crystal & case & theory & remark & log10 of the rate of crossing the barrier in s⁻¹ (from the gas at 1 Torr, per free site, 400 °C) & log10 of the rate of crossing the barrier in s⁻¹ (from the gas at 1 Torr, per free site, 600 °C) & log10 of the rate of crossing the barrier in s⁻¹ (from the gas at 1 Torr, per free site, 800 °C) & log10 of the rate of crossing the barrier in s⁻¹ (from the gas at 1 Torr, per free site, 1000 °C) & log10 of the rate constant of crossing the barrier in s⁻¹ (from the adsorbed state, 400 °C) & log10 of the rate constant of crossing the barrier in s⁻¹ (from the adsorbed state, 600 °C) \\
\hline
clean Si(111) 2×2 surface with Si adatoms & reaction SiH2Cl2(g) → SiHCl2* + H* (dissociative adsorption; SiHCl2 goes to the Si adatom and H to the Si rest atom) at an adatom and the nearest rest atom (bare Si and bare Si), 1.54 nm² surface cell & transition-state theory on rev-vdW-DF2//r²SCAN+rVV10 & r2SCAN+rVV10 missed its lab check on barriers & 0.2 & 0.7 & 1.0 & 1.3 & 8.3 & 9.2 \\